monoclinic zirconia, Ir_Zr, charge 0, spin 1/2, about C1 symmetry, nucleus: O with 3 Zr at 2.08 to 2.15 Å, 2.77 Å from the atom with the most spin | DFT-HSE06 | net p-electron spin within the atom's projector augmented-wave sphere: 0.030 electrons
corundum (alumina), Hg_Al, charge 0, spin 1/2, about C1 symmetry, nucleus: O with 3 Al at 1.83 to 1.98 Å and 1 Hg at 2.05 Å, 4.13 Å from the atom with the most spin | DFT-HSE06 | net p-electron spin within the atom's projector augmented-wave sphere: 0.185 electrons
monoclinic hafnium oxide (P2_1/c, #14), V_O-Ca_Hf associate, charge +1, spin 1/2, on the O site with 3 Hf at a mean 2.08 Å, about C1 symmetry, nucleus: O with 3 Hf at 2.02 to 2.15 Å, 2.93 Å from the atom with the most spin | DFT-HSE06 (remark: this charge is never the stable one) | net p-electron spin within the atom's projector augmented-wave sphere: 0.021 electrons
β-gallium oxide, N_O-Li_Ga associate, charge +2, spin 1/2, on the Ga site with 4 O at a mean 1.84 Å and the O site with 3 Ga at a mean 1.87 Å, about C1 symmetry, nucleus: O with 1 N at 1.33 Å and 2 Ga at 2.17 to 2.22 Å, 1.33 Å from the atom with the most spin | DFT-HSE06 | net p-electron spin within the atom's projector augmented-wave sphere: 0.133 electrons
wurtzite aluminum nitride, Pd_Al, charge -1, spin 1, about Cs symmetry, nucleus: N with 4 Al at 1.90 to 1.91 Å, 3.04 Å from the atom with the most spin | DFT-HSE06 | net p-electron spin within the atom's projector augmented-wave sphere: 0.020 electrons